{"compound": "ordered Ba0.5Sr0.5FCl", "space_group": "Imma", "method": "DFT-LDA", "m_e* [m0]": 0.57}
{"compound": "AlInO3", "space_group": "R3c", "method": "DFT (PBE)", "remark": "doubtful: it includes the strain energy of another functional's geometry", "formation energy [eV/atom]": -2.21}